First-principles data

DFT-r2SCAN gives Sr2ZnAl6 in C2/m a mean distance from the Sr site to its 17 nearest neighbours of 3.482 Å.